tetragonal Ca$_2$RbCsAs$_2$ (space group P4mm, tetragonal); PET-OMat-S (machine-learned potential); shear modulus (Hill average): 10.46 GPa; Young's modulus (Hill average): 26.70 GPa; elastic constant C11: 41.53 GPa; elastic constant C12: 7.46 GPa; elastic constant C13: 12.81 GPa; elastic constant C33: 30.54 GPa
CrB-type YGe (space group Cmcm); r²SCAN+rVV10; density of states within about 0.2 eV of the Fermi level: 0.451 states/eV per atom; mean Fermi velocity: 5.031 10⁵ m/s
tetragonal NiFe$_2$Mn (space group I4/mmm, tetragonal), under biaxial strain of +2% in the (001) plane, other dimensions fixed; DFT-LDA (remark: doubtful); net magnetic moment: 0.49 μB per atom
orthorhombic PdPtFe$_2$ (space group Cmmm, orthorhombic); GGA-PBEsol; Poisson's ratio (Hill average): 0.299; longitudinal speed of sound in a polycrystal: 5.194 km/s; transverse speed of sound in a polycrystal: 2.783 km/s; elastic Debye temperature: 390.6 K
orthorhombic PtTa$_5$ (space group Cmmm, orthorhombic); BEEF-vdW; density of states within about 0.2 eV of the Fermi level: 0.801 states/eV per atom
rhombohedral Ba$_3$Sb$_2$O$_8$ (space group R$\bar{3}$m, rhombohedral), under biaxial strain of +2.4% in the (0001) plane, other dimensions fixed; r²SCAN; lowest optical phonon at the zone centre (negative if imaginary): -52.30 cm⁻¹
tetragonal Cu$_4$RhPtMg$_2$ (space group I4/mmm, tetragonal); r²SCAN+SOC; formation energy: -0.28 eV per atom
GdGaO3 (space group R3c); HSE; volume: 11.3 Å³ per atom
orthorhombic SnW$_2$Ti (space group Ama2, orthorhombic); revTPSS; density of states within about 0.2 eV of the Fermi level: 0.431 states/eV per atom
TlGaCl3F3 (space group P1); r²SCAN; mean electron effective mass: 0.67 electron masses
tetragonal Au$_2$BaGe$_2$ (space group I4/mmm, tetragonal); LDA (VWN); density of states within about 0.2 eV of the Fermi level: 0.371 states/eV per atom
hexagonal WTaN$_2$ (space group P$\bar{6}$, hexagonal); GGA-PBEsol; density of states within about 0.4 eV of the Fermi level: 0.453 states/eV per atom
Ba2ScBiO6 (space group R-3); r²SCAN (remark: doubtful); static dielectric constant: 26.8
LaCoSn5 (space group P4/mmm); HSE; formation energy: -0.21 eV per atom
AuBe5-type Cu$_5$Zr; r²SCAN; density of states within about 0.2 eV of the Fermi level: 0.537 states/eV per atom; Drude plasma energy (mean over directions): 4.195 eV; resistivity times mean free path, ρλ (mean over directions): 11.15 10⁻¹⁶ Ω m²
monoclinic Ag$_2$CaSiSTe$_3$ (space group Cm, monoclinic); GGA-PBEsol; lowest optical phonon at the zone centre (negative if imaginary): 16.68 cm⁻¹
cubic InAgPdHf (space group F$\bar{4}$3m, cubic); HSE; formation energy: -0.48 eV per atom
MoNiCuAl (space group F-43m), on the lattice of TiNiCuAl; MS2; net magnetic moment: 0.28 μB per atom
trigonal InNbTaC (space group P$\bar{3}$m1, trigonal); GGA-PBEsol; density of states within about 0.2 eV of the Fermi level: 0.424 states/eV per atom; shear modulus (Hill average): 108.8 GPa; Young's modulus (Hill average): 271.9 GPa; elastic constant C11: 321.4 GPa; elastic constant C12: 88.65 GPa; elastic constant C13: 127.0 GPa
monoclinic Sc$_3$K$_3$Se$_2$STe$_3$ (space group Cm, monoclinic); TM (remark: doubtful); mean electron effective mass: 0.63 electron masses
orthorhombic Ga$_2$In$_2$Mg$_4$SrBa (space group Amm2, orthorhombic); MS0; formation energy: -0.35 eV per atom
trigonal Al$_3$NiRu$_2$ (space group P$\bar{3}$m1, trigonal), under 2.5 GPa; r²SCAN; volume: 12.6 Å³ per atom
trigonal PbCa$_2$S$_3$ (space group P$\bar{3}$m1, trigonal); HSE; calculated band gap: 2.82 eV
Ba2TiPdO6 (space group Fm-3m); r²SCAN (remark: without LO-TO splitting); highest zone-center phonon frequency: 716 cm⁻¹